Simulation summary

Heusler Ni2MnSi, (311) surface plane / DFT (r2SCAN) (remark: perhaps lowered by a distortion) / surface energy: 1.93 J m-2
AgCd3InS5 (space group P1), (001) surface plane / DFT (r2SCAN) / surface energy: 0.43 J m-2
MgCdGe2P4 (space group I-4), (103) surface plane / r2SCAN+rVV10 / surface energy: 0.96 J m-2
Ba3SiO5 (space group I4/mcm), (101) surface plane / DFT (r2SCAN) / surface energy: 0.80 J m-2